Fe3Pd8 [I4/mmm]; r2SCAN, for the best-conducting or the mean polarisation; energy of the lowest plasmon for the best-conducting or the mean polarisation: 8.14 eV
chalcopyrite CuGaS2 [I-42d]; derived from AMSET without the carriers' screening of phonons (r2SCAN's bands fitted to HSE06's, with spin-orbit coupling), and from the phonons' Boltzmann equation (r2SCAN); peak figure of merit with holes at 600 K for the lattice scaled from 300 K: 0.243
ordered Mg0.75Hg0.25S [P-43m]; perturbation theory (r2SCAN); electronic permittivity, as AMSET was given it: 4.6
BaCdIn [C2/m]; DFT (r2SCAN); density: 6.21 g/cm³; energy above competing phases: 14 meV/atom; cohesive energy: 2.35 eV/atom; states at Fermi level: 0.65 per eV per atom
O6RuSr2Ta [P21/c], gap: own, wavelength: 365, period: 100, width: 30, height: 150; Meep, on r2SCAN; wire-grid extinction ratio at 365 nm: 11.6 dB; wire-grid transmittance at 365 nm: 75 %
CrSe4Ti2 [C2/m]; DFT (r2SCAN); volume: 20 Å³ per atom
MnAl2O4 spinel [Fd-3m]; hybrid DFT (HSE06); calculated band gap: 4.6 eV
Ge2O7Sc2 [P-1]; DFT (r2SCAN); volume: 12 Å³ per atom
Mg2AlCr3S8 [R-3m], temperature: 300; Boltzmann equation in PET-OMat, on a structure that the potential relaxed and DFT didn't; mean width of the phonons, as a share of their frequency, at 300 K by the Boltzmann equation in a learned potential: 0.77 %; share of the lattice thermal conductivity that is tunnelling between modes at 300 K by the Boltzmann equation in a learned potential: 3.00 %; share of the heat-carrying phonons' scattering that is by four-phonon collisions at 300 K by the Boltzmann equation in a learned potential: 4.9 %; free path beyond which half of the heat is carried at 300 K by the Boltzmann equation in a learned potential: 102.8 nm
CGe3Y5 [P63/mcm]; r2SCAN, from the optical spectrum; plasma energy of the free electrons: 1.90 eV
AlCu2GaSe4 [I-4]; DFT (r2SCAN); volume: 22 Å³ per atom
Ca5Cu2N4 [P4/ncc]; Meep, on r2SCAN+rVV10 with the gap of HSE06; wire-grid extinction ratio at 193 nm: 22.9 dB; wire-grid transmittance at 193 nm: 30 %
Pd3Pt2(107) surface [I4/mmm]; DFT (r2SCAN); surface energy: 1.7 J/m²
1T-HfSe2; DFT (r2SCAN); volume: 26 Å³ per atom
TeSeBr [P-1]; r2SCAN+rVV10; free path beyond which half of the heat is carried at 300 K by the Boltzmann equation in r2SCAN: 5.6 nm; share of the heat-carrying phonons' scattering that is by four-phonon collisions at 300 K by the Boltzmann equation in r2SCAN: 14.9 %
GaNSc3 [Pm-3m]; r2SCAN with the coupling to phonons; Sommerfeld coefficient γ in r2SCAN, with any correction for spin-orbit coupling: 6.10 mJ/(mol K²)